Formula, Space group, System, Functional, Remark, Result
bulk GaP (F-43m) in which Ge substitutes for 6.25% of the Ga (N_Ge = 1.5×10²¹ cm⁻³), -, "non-SOC calculation, ordered array of neutral impurities, host at its undoped r2SCAN lattice constants", r2SCAN meta-GGA, not checked against measurements, "Ec(L) − E_CBM in the undoped host 0.186 eV; doping-induced change in the conduction valley offset EL − Ec -0.005 eV; energy of the zone-centre electron valley measured from the conduction-band edge, without doping 0.485 eV; doping-induced shift of the Γ valley relative to the conduction band edge 0.070 eV"
single Si atom adsorbed on a suspended 2H-WSe₂ monolayer, -, -, HSE06 hybrid DFT, a charge is only barely stable; such values missed their lab check, ε(1+/2+) − Ev 0.13 eV; Ec − ε(1+/2+) 1.95 eV; CTL (+2/+1) w.r.t. vacuum -5.34 eV
interstitial O near the interface of SiO2 on Si0.75Ge0.25(110) strained to Si, -, "0.3 Å into the Si0.75Ge0.25 from interface 1, bonded to 2 Si at charge 0, bonded to 2 Si at charge -2", TASK, one site in one model; shallow levels aren't counted, stable charge from the valence band maximum to the conduction band minimum of Si₀.₇₅Ge₀.₂₅ 0.00 e
"Pca2₁ Hf₀.₅Zr₀.₅O₂ with 12.5% Tm on cation sites, compensated by vacancies on 3.12% of O sites", -, "fully relaxed, one Hf₁₄Zr₁₄Tm₄O₆₂ special quasirandom structure (SQS), single-domain, x_1 along the long axis and x_3 along P, with P referenced to fluorite", DFT-LDA, not checked against measurements; functionals disagree widely, 33 component of the piezoelectric stress tensor e -0.74 C/m²
the reaction CCHCHCHC* → CCHCHCC* + H* on Al/Ru-terminated RuAl(110), -, -, rev-vdW-DF2, not checked against measurements, "reaction energy relative to isolated adsorbed species, without coadsorbate interactions 0.33 eV"
pristine iridium (111) substrate, -, "Cl atom (in Cl3W; bonded to W) of the adsorbed product of the step WCl4* → WCl3* + Cl* (earlier: WCl5 dissociates at its bond to Cl), surface coverage 0.98 nm⁻²", RPBE ΔSCF on r²SCAN+rVV10 geometries, "its lab check passed, but had no case like this; the product may have lower forms; a charge-transfer final state, so the main line may lie higher", "EB(Cl 2p3/2) (EF = 0, calibrated to one experimental line) 197.83 eV"
a-InGaZnO (In:Ga:Zn = 3:2:1), -, "In atom (bonded to 6 O; 3.44 Å from the defect) at an O vacancy with one H 6.8 Å away (charge +1; as H on metal; the missing O was bonded to 2 In, 1 Ga and 1 Zn; the metals nearest to the vacant site are Zn at 1.9 Å, In at 1.9 Å, Ga at 2.3 Å, In at 2.5 Å and In at 3.4 Å)", r2SCAN meta-GGA, "not checked against measurements; a learned potential made the glass; includes a lasting rearrangement of the glass; without the cell's charged background, about 0.2 eV higher per unit of positive charge; with the core hole its sign may differ", "initial-state In 1s core-level binding energy shift relative to the In average in the defect-free film 0.01 eV; In 1s binding energy shift without final-state effects, relative to the same atom in the absence of the defect -0.05 eV"
Cd-substituted wurtzite ZnS (33.3% cation-site substitution), -, "fully relaxed, single Zn₃₂Cd₁₆S₄₈ SQS, single domain", HSE06 hybrid DFT, not checked against measurements, "33 component of the piezoelectric strain tensor d 3.4 pm/V; 31 component of the piezoelectric strain tensor d -1.9 pm/V; 15 component of the piezoelectric strain tensor d -5.2 pm/V; d33,f piezo coefficient of a clamped thin film (c-axis direction) 2.03 pm/V"
bare GaP(110), -, "etch step (*P)2(*PH)GaCl → the surface without it + GaCl(g) (GaCl leaving; once the site has reacted with 1 HCl), 1.25 nm² cell", rev-vdW-DF2//r²SCAN+rVV10, not checked against measurements; a spin crossing wasn't calculated; a structure isn't fully relaxed; it's only for a move to another site; its electronic state is in doubt; the saddle may be that of another motion, "activation energy barrier 2.69 eV; barrier for the reverse step, starting from the adsorbed products 1.14 eV"
AlAs (F-43m) with Si on 1.56% of the As sites (3.4×10²⁰ cm⁻³), -, "periodic array of neutral dopants, at the undoped r2SCAN lattice, no spin-orbit coupling", LAK on r²SCAN geometries, not checked against measurements; its carriers are neither clearly free nor bound, EC(doped) − EC(undoped) with the host cores aligned 0.020 eV; fraction of spectral weight preserved at the conduction band edge 100 %; Si contribution to the conduction band minimum 0.4 %
Si vacancy with added 2 H near the interface of SiO2 on the polar faces of 4H-SiC, -, "0.7 Å from the SiO₂/4H-SiC(0001) Si-face interface (interface 1), on the 4H-SiC side", HSE06 hybrid DFT, one site in one model; not checked against measurements, "energy required to remove 2 H as free atoms, with the charge staying at -2 8.61 eV; binding energy (positive if bound) relative to 2 free H atoms (Fermi level at the CBM of 4H-SiC) 8.31 eV"
Ge4Se3S, P-1, "interstitial Na, an ordered alloy", r²SCAN+rVV10, this charge state isn't settled, "shortest Na–S bond length, q = -1 2.64 angstrom"